With G0W0@ωB97X-D3(BJ)//ωB97X-D3(BJ), we obtain for gaseous IrF3 (name: iridium trifluoride) (remark: not checked against measurements) a binding energy of occupied level 13, counted from the highest, with levels of like energy grouped of 17.2 eV, a binding energy of occupied level 14, counted from the highest, with levels of like energy grouped of 18.0 eV, a binding energy of occupied level 15, counted from the highest, with levels of like energy grouped of 18.3 eV, a binding energy of occupied level 16, counted from the highest, with levels of like energy grouped of 18.8 eV, a binding energy of occupied level 17, counted from the highest, with levels of like energy grouped of 36.4 eV and a binding energy of occupied level 18, counted from the highest, with levels of like energy grouped of 37.2 eV.
With G0W0@ωB97X-D3(BJ)//ωB97X-D3(BJ), we obtain for gaseous Nb(NMe2)3 (name: tris(dimethylamido)niobium) (remark: not checked against measurements) a binding energy of occupied level 13, counted from the highest, with levels of like energy grouped of 15.1 eV, a binding energy of occupied level 14, counted from the highest, with levels of like energy grouped of 15.3 eV, a binding energy of occupied level 15, counted from the highest, with levels of like energy grouped of 15.8 eV, a binding energy of occupied level 16, counted from the highest, with levels of like energy grouped of 19.6 eV, a binding energy of occupied level 17, counted from the highest, with levels of like energy grouped of 22.6 eV and a binding energy of occupied level 18, counted from the highest, with levels of like energy grouped of 26.8 eV.
With G0W0@ωB97X-D3(BJ)//ωB97X-D3(BJ), we obtain for gaseous RhCp(N2) (name: (cyclopentadienyl)(dinitrogen)rhodium) (remark: not checked against measurements; a ground state's spin is unsure) a binding energy of occupied level 13, counted from the highest, with levels of like energy grouped of 13.8 eV, a binding energy of occupied level 14, counted from the highest, with levels of like energy grouped of 15.9 eV, a binding energy of occupied level 15, counted from the highest, with levels of like energy grouped of 16.4 eV, a binding energy of occupied level 16, counted from the highest, with levels of like energy grouped of 17.5 eV, a binding energy of occupied level 17, counted from the highest, with levels of like energy grouped of 17.9 eV and a binding energy of occupied level 18, counted from the highest, with levels of like energy grouped of 19.7 eV.
Calculations on gaseous Mo(OMe)4 (name: tetramethoxomolybdenum) with G0W0@ωB97X-D3(BJ)//ωB97X-D3(BJ) (remark: not checked against measurements; a ground state's spin is unsure) yield a binding energy of occupied level 13, counted from the highest, with levels of like energy grouped of 16.2 eV, a binding energy of occupied level 14, counted from the highest, with levels of like energy grouped of 21.9 eV and a binding energy of occupied level 15, counted from the highest, with levels of like energy grouped of 30.1 eV.
With G0W0@ωB97X-D3(BJ)//ωB97X-D3(BJ), we obtain for gaseous WO2Cl (name: chlorodioxotungsten) (remark: not checked against measurements) a binding energy of occupied level 13, counted from the highest, with levels of like energy grouped of 25.7 eV, a binding energy of occupied level 14, counted from the highest, with levels of like energy grouped of 28.6 eV and a binding energy of occupied level 15, counted from the highest, with levels of like energy grouped of 29.1 eV.
Calculations on gaseous MoCpMe (name: (cyclopentadienyl)(methyl)molybdenum) with G0W0@ωB97X-D3(BJ)//ωB97X-D3(BJ) (remark: not checked against measurements) yield a binding energy of occupied level 13, counted from the highest, with levels of like energy grouped of 17.7 eV, a binding energy of occupied level 14, counted from the highest, with levels of like energy grouped of 18.2 eV, a binding energy of occupied level 15, counted from the highest, with levels of like energy grouped of 20.8 eV, a binding energy of occupied level 16, counted from the highest, with levels of like energy grouped of 22.7 eV and a binding energy of occupied level 17, counted from the highest, with levels of like energy grouped of 27.0 eV.
With G0W0@ωB97X-D3(BJ)//ωB97X-D3(BJ), we obtain for gaseous TiCl3(OiPr) (name: trichloro(isopropoxo)titanium) (remark: not checked against measurements) a binding energy of occupied level 13, counted from the highest, with levels of like energy grouped of 15.7 eV, a binding energy of occupied level 14, counted from the highest, with levels of like energy grouped of 16.3 eV, a binding energy of occupied level 15, counted from the highest, with levels of like energy grouped of 17.2 eV, a binding energy of occupied level 16, counted from the highest, with levels of like energy grouped of 20.2 eV, a binding energy of occupied level 17, counted from the highest, with levels of like energy grouped of 23.2 eV and a binding energy of occupied level 18, counted from the highest, with levels of like energy grouped of 24.4 eV.
With G0W0@ωB97X-D3(BJ)//ωB97X-D3(BJ), we obtain for gaseous FeCpMe(CO)2 (name: dicarbonyl(cyclopentadienyl)(methyl)iron) (remark: not checked against measurements) a binding energy of occupied level 13, counted from the highest, with levels of like energy grouped of 15.9 eV, a binding energy of occupied level 14, counted from the highest, with levels of like energy grouped of 18.1 eV, a binding energy of occupied level 15, counted from the highest, with levels of like energy grouped of 18.4 eV, a binding energy of occupied level 16, counted from the highest, with levels of like energy grouped of 18.6 eV, a binding energy of occupied level 17, counted from the highest, with levels of like energy grouped of 18.6 eV and a binding energy of occupied level 18, counted from the highest, with levels of like energy grouped of 21.2 eV.
With G0W0@ωB97X-D3(BJ)//ωB97X-D3(BJ), we obtain for gaseous Co(CO)2(NO)(thf) (name: dicarbonyl(nitrosyl)(tetrahydrofuran)cobalt) (remark: not checked against measurements; spin-contaminated) a binding energy of occupied level 13, counted from the highest, with levels of like energy grouped of 13.5 eV, a binding energy of occupied level 14, counted from the highest, with levels of like energy grouped of 13.9 eV, a binding energy of occupied level 15, counted from the highest, with levels of like energy grouped of 14.5 eV, a binding energy of occupied level 16, counted from the highest, with levels of like energy grouped of 14.8 eV, a binding energy of occupied level 17, counted from the highest, with levels of like energy grouped of 14.8 eV and a binding energy of occupied level 18, counted from the highest, with levels of like energy grouped of 15.2 eV.
With G0W0@ωB97X-D3(BJ)//ωB97X-D3(BJ), we obtain for gaseous ZrCl(NMe2)2 (name: chlorobis(dimethylamido)zirconium) (remark: not checked against measurements) a binding energy of occupied level 13, counted from the highest, with levels of like energy grouped of 15.6 eV, a binding energy of occupied level 14, counted from the highest, with levels of like energy grouped of 15.6 eV, a binding energy of occupied level 15, counted from the highest, with levels of like energy grouped of 16.2 eV, a binding energy of occupied level 16, counted from the highest, with levels of like energy grouped of 20.0 eV, a binding energy of occupied level 17, counted from the highest, with levels of like energy grouped of 23.1 eV and a binding energy of occupied level 18, counted from the highest, with levels of like energy grouped of 23.5 eV.
With G0W0@ωB97X-D3(BJ)//ωB97X-D3(BJ), we obtain for gaseous GaMeBr (name: bromo(methyl)gallium) (remark: not checked against measurements) a binding energy of occupied level 13, counted from the highest, with levels of like energy grouped of 26.7 eV.
Calculations on gaseous Rh(MeCp) (name: (methylcyclopentadienyl)rhodium) with G0W0@ωB97X-D3(BJ)//ωB97X-D3(BJ) (remark: not checked against measurements) yield a binding energy of occupied level 13, counted from the highest, with levels of like energy grouped of 13.3 eV, a binding energy of occupied level 14, counted from the highest, with levels of like energy grouped of 13.6 eV, a binding energy of occupied level 15, counted from the highest, with levels of like energy grouped of 14.4 eV, a binding energy of occupied level 16, counted from the highest, with levels of like energy grouped of 14.4 eV, a binding energy of occupied level 17, counted from the highest, with levels of like energy grouped of 16.5 eV and a binding energy of occupied level 18, counted from the highest, with levels of like energy grouped of 17.4 eV.
Calculations on gaseous InMe(hfac) (name: (hexafluoroacetylacetonato)(methyl)indium) with G0W0@ωB97X-D3(BJ)//ωB97X-D3(BJ) (remark: not checked against measurements) yield a binding energy of occupied level 13, counted from the highest, with levels of like energy grouped of 15.5 eV, a binding energy of occupied level 14, counted from the highest, with levels of like energy grouped of 16.0 eV, a binding energy of occupied level 15, counted from the highest, with levels of like energy grouped of 16.1 eV, a binding energy of occupied level 16, counted from the highest, with levels of like energy grouped of 16.8 eV, a binding energy of occupied level 17, counted from the highest, with levels of like energy grouped of 17.1 eV and a binding energy of occupied level 18, counted from the highest, with levels of like energy grouped of 17.1 eV.
With G0W0@ωB97X-D3(BJ)//ωB97X-D3(BJ), we obtain for gaseous Mo(NCMe) (name: (acetonitrile)molybdenum) (remark: not checked against measurements) a binding energy of occupied level 13, counted from the highest, with levels of like energy grouped of 26.7 eV.
With G0W0@ωB97X-D3(BJ)//ωB97X-D3(BJ), we obtain for gaseous Mo(NtBu)2(NH2)2 (name: diamidobis(tert-butylimido)molybdenum) (remark: not checked against measurements) a binding energy of occupied level 13, counted from the highest, with levels of like energy grouped of 13.8 eV, a binding energy of occupied level 14, counted from the highest, with levels of like energy grouped of 15.0 eV, a binding energy of occupied level 15, counted from the highest, with levels of like energy grouped of 15.2 eV, a binding energy of occupied level 16, counted from the highest, with levels of like energy grouped of 15.4 eV, a binding energy of occupied level 17, counted from the highest, with levels of like energy grouped of 15.9 eV and a binding energy of occupied level 18, counted from the highest, with levels of like energy grouped of 17.5 eV.
With G0W0@ωB97X-D3(BJ)//ωB97X-D3(BJ), we obtain for gaseous Fe(PF3) (name: (trifluorophosphine)iron) (remark: not checked against measurements; a ground state's spin is unsure) a binding energy of occupied level 13, counted from the highest, with levels of like energy grouped of 22.7 eV, a binding energy of occupied level 14, counted from the highest, with levels of like energy grouped of 38.4 eV and a binding energy of occupied level 15, counted from the highest, with levels of like energy grouped of 39.8 eV.
Calculations on gaseous SiClBrI (name: bromochloroiodosilyl radical) with G0W0@ωB97X-D3(BJ)//ωB97X-D3(BJ) (remark: not checked against measurements) yield a binding energy of occupied level 13, counted from the highest, with levels of like energy grouped of 16.7 eV, a binding energy of occupied level 14, counted from the highest, with levels of like energy grouped of 17.2 eV, a binding energy of occupied level 15, counted from the highest, with levels of like energy grouped of 21.8 eV, a binding energy of occupied level 16, counted from the highest, with levels of like energy grouped of 24.7 eV and a binding energy of occupied level 17, counted from the highest, with levels of like energy grouped of 26.0 eV.
With G0W0@ωB97X-D3(BJ)//ωB97X-D3(BJ), we obtain for gaseous MoO2Cl2(thf) (name: dichlorodioxo(tetrahydrofuran)molybdenum) (remark: not checked against measurements) a binding energy of occupied level 13, counted from the highest, with levels of like energy grouped of 14.8 eV, a binding energy of occupied level 14, counted from the highest, with levels of like energy grouped of 14.9 eV, a binding energy of occupied level 15, counted from the highest, with levels of like energy grouped of 15.1 eV, a binding energy of occupied level 16, counted from the highest, with levels of like energy grouped of 15.2 eV, a binding energy of occupied level 17, counted from the highest, with levels of like energy grouped of 16.4 eV and a binding energy of occupied level 18, counted from the highest, with levels of like energy grouped of 17.7 eV.
Calculations on gaseous HfCp(OMe) (name: (cyclopentadienyl)(methoxo)hafnium) with G0W0@ωB97X-D3(BJ)//ωB97X-D3(BJ) (remark: not checked against measurements; spin-contaminated) yield a binding energy of occupied level 13, counted from the highest, with levels of like energy grouped of 29.8 eV.
Calculations on gaseous WFCl2 (name: dichlorofluorotungsten) with G0W0@ωB97X-D3(BJ)//ωB97X-D3(BJ) (remark: not checked against measurements) yield a binding energy of occupied level 13, counted from the highest, with levels of like energy grouped of 25.1 eV and a binding energy of occupied level 14, counted from the highest, with levels of like energy grouped of 36.3 eV.
Calculations on gaseous Mo(PhEt) (name: (ethylbenzene)molybdenum) with G0W0@ωB97X-D3(BJ)//ωB97X-D3(BJ) (remark: not checked against measurements) yield a binding energy of occupied level 13, counted from the highest, with levels of like energy grouped of 14.6 eV, a binding energy of occupied level 14, counted from the highest, with levels of like energy grouped of 15.3 eV, a binding energy of occupied level 15, counted from the highest, with levels of like energy grouped of 15.3 eV, a binding energy of occupied level 16, counted from the highest, with levels of like energy grouped of 16.6 eV, a binding energy of occupied level 17, counted from the highest, with levels of like energy grouped of 18.5 eV and a binding energy of occupied level 18, counted from the highest, with levels of like energy grouped of 19.2 eV.
Calculations on gaseous S(OH)(OiPr) (name: hydroxo(isopropoxo)sulfur) with G0W0@ωB97X-D3(BJ)//ωB97X-D3(BJ) yield a binding energy of occupied level 13, counted from the highest, with levels of like energy grouped of 17.9 eV and a binding energy of occupied level 14, counted from the highest, with levels of like energy grouped of 19.8 eV.
Calculations on gaseous MoFCl3 (name: trichlorofluoromolybdenum) with G0W0@ωB97X-D3(BJ)//ωB97X-D3(BJ) (remark: not checked against measurements) yield a binding energy of occupied level 13, counted from the highest, with levels of like energy grouped of 25.3 eV and a binding energy of occupied level 14, counted from the highest, with levels of like energy grouped of 36.4 eV.
Calculations on gaseous Ru(acac)2(CO)2 (name: bis(acetylacetonato)dicarbonylruthenium) with G0W0@ωB97X-D3(BJ)//ωB97X-D3(BJ) (remark: not checked against measurements) yield a binding energy of occupied level 13, counted from the highest, with levels of like energy grouped of 13.6 eV, a binding energy of occupied level 14, counted from the highest, with levels of like energy grouped of 13.7 eV, a binding energy of occupied level 15, counted from the highest, with levels of like energy grouped of 13.9 eV, a binding energy of occupied level 16, counted from the highest, with levels of like energy grouped of 14.2 eV, a binding energy of occupied level 17, counted from the highest, with levels of like energy grouped of 14.4 eV and a binding energy of occupied level 18, counted from the highest, with levels of like energy grouped of 14.8 eV.